Simulation summary

Crystal  Symmetry  Theory  Remark  Result  lab value
Zr2TcFe  Fm-3m  r²SCAN  the magnetic order is undecided  maximum local moment m_max 2.14 μ_B; magnetization 0.00 T; magnitude of the spin polarisation P at the Fermi energy 0.0 %; E(lowest non-FM order) − E(FM) -3 meV per magnetic atom  -
EuF₂  Pnma  r²SCAN  the magnetic order is undecided  maximum local moment m_max 6.75 μ_B; magnetization 1.85 T; E(lowest non-FM order) − E(FM) 0.0 meV per magnetic atom  -
Co₃V₂O₈  C2/m  r²SCAN+U  -  maximum local moment m_max 2.62 μ_B; magnetization 0.23 T; E(lowest non-FM order) − E(FM) -21 meV per magnetic atom  -
Np2Zr3Si4  P63/mcm  r²SCAN  -  maximum local moment m_max 3.35 μ_B; magnetization 0.00 T; magnitude of the spin polarisation P at the Fermi energy 0.0 %; E(lowest non-FM order) − E(FM) -29 meV per magnetic atom  -
CsCr₃As₃  P2₁/m  r²SCAN+rVV10  -  maximum local moment m_max 2.57 μ_B; magnetization 0.16 T; magnitude of the spin polarisation P at the Fermi energy 69 %; E(lowest non-FM order) − E(FM) -146 meV per magnetic atom  -
EuBiSe₂F  P4/nmm  r²SCAN  -  maximum local moment m_max 6.61 μ_B; magnetization 0.65 T; magnitude of the spin polarisation P at the Fermi energy 81 %; E(lowest non-FM order) − E(FM) 0.0 meV per magnetic atom  -
CdMnIn₄S₈  R3m  r²SCAN+rVV10  -  maximum local moment m_max 4.32 μ_B; magnetization 0.00 T; E(lowest non-FM order) − E(FM) -13 meV per magnetic atom  -
Sr₄CoO₅  P2₁/m  r²SCAN  -  maximum local moment m_max 2.30 μ_B; magnetization 0.00 T; E(lowest non-FM order) − E(FM) -77.9 meV per magnetic atom  -
Ba₂Mn₃As₂O₂  I4/mmm  r²SCAN  -  maximum local moment m_max 3.96 μ_B; magnetization 0.00 T; magnitude of the spin polarisation P at the Fermi energy 0.0 %; E(lowest non-FM order) − E(FM) -298 meV per magnetic atom  -
Eu₂BiO₄Cl  P4mm  r²SCAN+rVV10  the magnetic order is undecided  maximum local moment m_max 6.01 μ_B; magnetization 1.04 T; magnitude of the spin polarisation P at the Fermi energy 100 %; E(lowest non-FM order) − E(FM) 0.0 meV per magnetic atom  -
LiTiSi₂O₆ pyroxene  -  r²SCAN  the magnetic order is undecided  maximum local moment m_max 0.67 μ_B  -
Ni₂O₃  R3̄c  r²SCAN  -  maximum local moment m_max 0.94 μ_B; magnetization 0.52 T; magnitude of the spin polarisation P at the Fermi energy 100 %; E(lowest non-FM order) − E(FM) 8 meV per magnetic atom  -
Sr₂TiReO₆  I4/m  r²SCAN+U  -  maximum local moment m_max 1.21 μ_B; magnetization 0.00 T  -
Mn₂O(AsO₄)  C2/c  r²SCAN  -  maximum local moment m_max 4.12 μ_B; magnetization 0.00 T; E(lowest non-FM order) − E(FM) -39 meV per magnetic atom  -
Gd2Co7  R-3m  r²SCAN  -  maximum local moment m_max 7.38 μ_B; magnetization 0.38 T; magnitude of the spin polarisation P at the Fermi energy 68 %  Gd2Co7 (phase not stated): saturation moment per atom = 0.267 μB
TiTaFeB₂  Cmmm  r²SCAN  -  maximum local moment m_max 1.58 μ_B; magnetization 0.00 T; magnitude of the spin polarisation P at the Fermi energy 0.0 %; E(lowest non-FM order) − E(FM) -45.2 meV per magnetic atom  -